First-principles data

DFT (r2SCAN) gives Ti4ZnC2As (P-6m2) a 400–700 nm absorption cross section per volume of a sphere in water in the small-particle limit of 15 μm²/μm³ and a 700–1350 nm absorption cross section per volume of a sphere in water in the small-particle limit of 7.0 μm²/μm³.
r²SCAN+rVV10 gives Sn5SbSe4 (I4/m) a density of states at the Fermi level with spin-orbit coupling of 0.31 per eV per atom.
DFT (r2SCAN) gives Hf3Fe2Ga4 (C2/m) a density of states at the Fermi level with spin-orbit coupling of 0.39 per eV per atom.
DFT (r2SCAN) gives Zr5S2 (C2/c) an elastic tensor component C44 of 60.6 GPa, an elastic tensor component C55 of 42.3 GPa, an elastic tensor component C66 of 32.3 GPa, an elastic tensor component C15 of 1.3 GPa, an elastic tensor component C25 of 4.1 GPa and an elastic tensor component C35 of -6.3 GPa.
DFT (r2SCAN) predicts that Ti3VIn2 (P-3m1) has a net magnetic moment μ of 0.1 μB/atom.
r²SCAN+rVV10 gives Cs2ThCl6 (P-3m1) an electron occupation of the 5p subshell per cesium atom of 6.0, a mean energy of the filled cesium 5p states measured from the valence band edge of -5.71 eV, an electron occupation of the 6d subshell per thorium atom of 2.1, an electron occupation of the 5f subshell per thorium atom of 0.6, a mean energy of the filled thorium 5f states measured from the valence band edge of -0.68 eV and an electron occupation of the 3p subshell per chlorine atom of 5.5.
DFT (r2SCAN) predicts that BiPt3O6 (Cmmm) has an electron occupation of the 2p subshell per oxygen atom of 4.9 and a centre of gravity of the occupied O 2p states with respect to the Fermi energy of -5.63 eV.
DFT (r2SCAN) predicts that Ca2Rh5GeSi2 (P4/mbm) has a maximum ρλ over the transport axes of 55.8 ×10⁻¹⁶ Ω m².
r²SCAN+U predicts that Ca3Ti2Si4O14 (C2/c) has an electron DOS effective mass of 4.6 m₀, a N_c at 300 K of 2.5e+20 cm⁻³, an energy separation to the next conduction band of the same spin of 0.12 eV, an energy of the opposite-spin conduction band minimum above the CBM of 0.59 eV, a hole effective mass of 6.5 m₀ and a hole DOS mass m_dh of 6.1 m₀.
DFT (r2SCAN) gives LaIr2Si4 (Pnma) a maximum ρλ over the transport axes of 93.4 ×10⁻¹⁶ Ω m².
r²SCAN+rVV10 gives C2H5LiO2 (Pbca) a hole effective mass along a of 5.1 m₀, a hole mass along the b-axis of 11 m₀ and a c-axis hole mass m_h,c of 39 m₀.
DFT (r2SCAN) gives Ti3NbFe4 (P4/mmm) a first-neighbor distance r(Ti–Fe) of 2.61 Å and a first-neighbor distance r(Nb–Fe) of 2.64 Å.